Simulation summary

r2SCAN gives V_O containing one H in amorphous In_4Ga_2Zn_3O_x (remark: a learned potential made the glass; not checked against measurements; leaves out levels buried in the valence band; some of its traps are shallow in r2SCAN, and may ionise in a larger cell) an inter-site standard deviation of the occupied defect-state Kohn-Sham eigenvalue, charge -1 of 0.25 eV.

HSE06 gives an O vacancy holding one H in amorphous In-Zn oxide (In:Zn = 1:3) (remark: a learned potential made the glass; not checked against measurements; leaves out levels buried in the valence band; some of its traps are shallow in r2SCAN, and may ionise in a larger cell) an inter-site standard deviation of the occupied defect-state Kohn-Sham eigenvalue, charge -1 of 0.27 eV.

HSE06 (relaxed in HSE06) gives V_O containing one H in amorphous In_1Ga_3Zn_2O_x (remark: a learned potential made the glass; not checked against measurements; leaves out levels buried in the valence band; some of its traps are shallow in r2SCAN, and may ionise in a larger cell) an inter-site standard deviation of the occupied defect-state Kohn-Sham eigenvalue, charge -1 of 0.42 eV.

HSE06 (relaxed in HSE06) gives an O vacancy holding one H in amorphous Ga-Zn oxide (Ga:Zn = 2:1) (remark: a learned potential made the glass; not checked against measurements; leaves out levels buried in the valence band; some of its traps are shallow in r2SCAN, and may ionise in a larger cell) an inter-site standard deviation of the occupied defect-state Kohn-Sham eigenvalue, charge -1 of 0.35 eV.

HSE06 gives V_O containing one H in amorphous In_1Ga_1Zn_4O_x (remark: a learned potential made the glass; not checked against measurements; leaves out levels buried in the valence band; some of its traps are shallow in r2SCAN, and may ionise in a larger cell) an inter-site standard deviation of the occupied defect-state Kohn-Sham eigenvalue, charge -1 of 0.42 eV.

HSE06 (relaxed in HSE06) gives interstitial hydrogen in amorphous indium gallium oxide (In:Ga = 3:1) (remark: a learned potential made the glass; not checked against measurements; leaves out levels buried in the valence band; some of its traps are shallow in r2SCAN, and may ionise in a larger cell) a standard deviation over sites of the filled Kohn-Sham defect level (charge -1, as a hydroxyl beside two trapped electrons) of 0.29 eV.

HSE06 gives interstitial H in amorphous In-Ga-Zn oxide (In:Ga:Zn = 5:1:6) (remark: a learned potential made the glass; not checked against measurements; leaves out levels buried in the valence band; some of its traps are shallow in r2SCAN, and may ionise in a larger cell) a standard deviation over sites of the filled Kohn-Sham defect level (charge -1, as a hydroxyl beside two trapped electrons) of 0.31 eV.

HSE06 (relaxed in HSE06) predicts that V_O in amorphous In-Ga-Zn-O (In:Ga:Zn = 3:1:1 at. ratio) (remark: a learned potential made the glass; probably too shallow; leaves out levels buried in the valence band; some of its traps are shallow in r2SCAN, and may ionise in a larger cell) has an inter-site standard deviation of the occupied defect-state Kohn-Sham eigenvalue, charge 0 of 0.34 eV.

HSE06 (relaxed in HSE06) predicts that an O vacancy holding one H in amorphous Ga-Zn oxide (Ga:Zn = 1:5) (remark: a learned potential made the glass; not checked against measurements; leaves out levels buried in the valence band; some of its traps are shallow in r2SCAN, and may ionise in a larger cell) has an inter-site standard deviation of the occupied defect-state Kohn-Sham eigenvalue, charge -1 of 0.40 eV.

HSE06 predicts that amorphous In2O3 containing an H_i defect (remark: a learned potential made the glass; not checked against measurements; leaves out levels buried in the valence band; some of its traps are shallow in r2SCAN, and may ionise in a larger cell) has a standard deviation over sites of the filled Kohn-Sham defect level (charge -1, as a hydroxyl beside two trapped electrons) of 0.32 eV.

r2SCAN gives an O vacancy holding one H in amorphous In-Ga-Zn oxide (In:Ga:Zn = 5:1:3) (remark: a learned potential made the glass; not checked against measurements; leaves out levels buried in the valence band; some of its traps are shallow in r2SCAN, and may ionise in a larger cell) an inter-site standard deviation of the occupied defect-state Kohn-Sham eigenvalue, charge -1 of 0.22 eV.

HSE06 (relaxed in HSE06) predicts that V_O in a-InGaZnO4 (cooling rate 3 K/ps) (remark: a learned potential made the glass; probably too shallow; leaves out levels buried in the valence band; some of its traps are shallow in r2SCAN, and may ionise in a larger cell) has an inter-site standard deviation of the occupied defect-state Kohn-Sham eigenvalue, charge 0 of 0.34 eV.

r2SCAN gives oxygen vacancy in amorphous mixed In–Zn oxide, metal ratio In:Zn = 2:1 (remark: a learned potential made the glass; probably too shallow; leaves out levels buried in the valence band; some of its traps are shallow in r2SCAN, and may ionise in a larger cell) an inter-site standard deviation of the occupied defect-state Kohn-Sham eigenvalue, charge 0 of 0.25 eV.

HISS predicts that V_O containing one H in amorphous In_2Ga_1Zn_3O_x (remark: a learned potential made the glass; not checked against measurements; leaves out levels buried in the valence band; some of its traps are shallow in r2SCAN, and may ionise in a larger cell) has an inter-site standard deviation of the occupied defect-state Kohn-Sham eigenvalue, charge -1 of 0.44 eV.

DD-PBE0 predicts that V_O containing one H in amorphous In_3Ga_1Zn_2O_x (remark: a learned potential made the glass; not checked against measurements; leaves out levels buried in the valence band; some of its traps are shallow in r2SCAN, and may ionise in a larger cell) has an inter-site standard deviation of the occupied defect-state Kohn-Sham eigenvalue, charge -1 of 0.40 eV.

r2SCAN gives an O vacancy in amorphous In-Ga-Zn oxide (In:Ga:Zn = 1:3:6) (remark: a learned potential made the glass; probably too shallow; leaves out levels buried in the valence band; some of its traps are shallow in r2SCAN, and may ionise in a larger cell) an inter-site standard deviation of the occupied defect-state Kohn-Sham eigenvalue, charge 0 of 0.33 eV.